Calculated properties

1. corundum (aluminum oxide), chlorine–yttrium defect pair (Cl_O–Y_Al), most stable configuration of each charge state: r2SCAN (remark: not checked against measurements) defect relaxation volume in charge state +1 at E_F = E_VBM 23.3 Å3, V_rel (q = +1, E_F = CBM) 31.3 Å3, change in formation energy per unit tensile biaxial strain in the (001) plane for charge state +1 with the Fermi level at the valence band maximum -641 meV/%, lowest slope of formation energy vs. tensile strain among defect orientations, uniaxial stress along [100], charge +1, Fermi level at the valence band maximum -249 meV/%, formation energy change per unit tensile strain under [100] uniaxial stress, highest value over orientations, q = +1, E_F at the valence band maximum -202 meV/%
2. 4H-silicon carbide, oxygen–sulfur defect pair (O_C–S_C), most stable configuration of each charge state: r2SCAN (remark: not checked against measurements) Ω_rel at q = 0 14.9 Å3, biaxial strain coefficient of the formation energy, (001) plane, tensile strain positive, charge state q = 0 -534 meV/%, strain sensitivity of the defect formation energy under [100] uniaxial tensile stress, signed minimum over orientations (q = 0) -261 meV/%, dE_f/dε for uniaxial stress ∥ [100] (ε > 0 in tension, q = 0, max. over orientations) -127 meV/%
3. wurtzite ZnO in P63mc, Ag on Zn's site next to Sn on Zn's site, in its lowest form at each charge: r2SCAN (remark: not checked against measurements) defect relaxation volume in charge state +2 at E_F = E_VBM 19.8 Å3, V_rel (q = +2, E_F = CBM) 23.1 Å3, change in formation energy per unit tensile biaxial strain in the (001) plane for charge state +2 with the Fermi level at the valence band maximum -263 meV/%, lowest slope of formation energy vs. tensile strain among defect orientations, uniaxial stress along [100], charge +2, Fermi level at the valence band maximum -100 meV/%, formation energy change per unit tensile strain under [100] uniaxial stress, highest value over orientations, q = +2, E_F at the valence band maximum -53 meV/%
4. wurtzite aluminum nitride in P63mc, beryllium–beryllium defect pair (Be_Al–Be_Al), most stable configuration of each charge state: r2SCAN (remark: the pair may not be bound; not checked against measurements) defect relaxation volume in charge state -2 at E_F = E_VBM -7.3 Å3, V_rel (q = -2, E_F = CBM) -20.8 Å3, change in formation energy per unit tensile biaxial strain in the (001) plane for charge state -2 with the Fermi level at the valence band maximum -72 meV/%, lowest slope of formation energy vs. tensile strain among defect orientations, uniaxial stress along [100], charge -2, Fermi level at the valence band maximum -31 meV/%, formation energy change per unit tensile strain under [100] uniaxial stress, highest value over orientations, q = -2, E_F at the valence band maximum -23 meV/%
5. monoclinic hafnia, niobium–vacancy defect pair (Nb_Hf–V_O), most stable configuration of each charge state: r2SCAN (remark: not checked against measurements) Ω_rel at q = 0 -2.7 Å3
6. monoclinic ZrO2 in P21/c, Cl on O's site next to La on Zr's site, in its lowest form at each charge: r2SCAN (remark: not checked against measurements) defect relaxation volume in charge state -1 at E_F = E_VBM 17.4 Å3, V_rel (q = -1, E_F = CBM) 17.3 Å3
7. HfZrO4 (HZO) in Pc, lanthanum–titanium defect pair (La_Hf–Ti_Hf), ordered alloy, lowest-energy configuration for each charge state: HSE06 (remark: the pair may not be bound; not checked against measurements) defect relaxation volume in charge state -3 at E_F = E_VBM 18.4 Å3, V_rel (q = -3, E_F = CBM) 13.2 Å3
8. WAl5 in P6322, nitrogen–vacancy defect pair (N_i–V_W): r2SCAN ΔV_rel, 216-site supercell 4.4 Å3, shortest defect–Al distance 1.94 angstrom, offset of the N atom from the centre of the vacant lattice site 1.90 angstrom
9. beta-gallium(III) oxide in C2/m, lithium–zirconium defect pair (Li_Ga–Zr_Ga), most stable configuration of each charge state: HSE06 (remark: not checked against measurements) defect relaxation volume in charge state +1 at E_F = E_VBM 10.7 Å3, V_rel (q = +1, E_F = CBM) 18.1 Å3
10. hexagonal gallium nitride, cadmium–iron defect pair (Cd_Ga–Fe_Ga), most stable configuration of each charge state: HSE06 (remark: not checked against measurements) Ω_rel at q = 0 8.2 Å3, biaxial strain coefficient of the formation energy, (001) plane, tensile strain positive, charge state q = 0 -129 meV/%, strain sensitivity of the defect formation energy under [100] uniaxial tensile stress, signed minimum over orientations (q = 0) -64 meV/%, dE_f/dε for uniaxial stress ∥ [100] (ε > 0 in tension, q = 0, max. over orientations) -6 meV/%
11. C in Fd-3m, Al on C's site next to interstitial C, in its lowest form at each charge: HSE06 defect relaxation volume in charge state -2 at E_F = E_VBM 20.4 Å3, V_rel (q = -2, E_F = CBM) 18.7 Å3, (dE_f/dε_∥)_min over orientations, (001) biaxial strain, tension positive, q = -2, E_F = E_VBM -1279 meV/%, (dE_f/dε_∥)_max over orientations, (001) biaxial strain, tension positive, q = -2, E_F = E_VBM -610 meV/%, lowest slope of formation energy vs. tensile strain among defect orientations, uniaxial stress along [110], charge -2, Fermi level at the valence band maximum -707 meV/%, formation energy change per unit tensile strain under [110] uniaxial stress, highest value over orientations, q = -2, E_F at the valence band maximum -250 meV/%
12. cubic yttria in Ia-3, calcium–calcium defect pair (Ca_Y–Ca_Y), most stable configuration of each charge state: HSE06 (remark: not checked against measurements) Ω_rel at q = 0 8.0 Å3, biaxial strain coefficient of the defect formation energy ((001) plane, tensile positive), lowest value over all orientations, charge state 0 -190 meV/%, maximum dE_f/dε over defect orientations for biaxial tensile strain in the (001) plane, charge state 0 -15 meV/%, strain sensitivity of the defect formation energy under [110] uniaxial tensile stress, signed minimum over orientations (q = 0) -88 meV/%, dE_f/dε for uniaxial stress ∥ [110] (ε > 0 in tension, q = 0, max. over orientations) 25 meV/%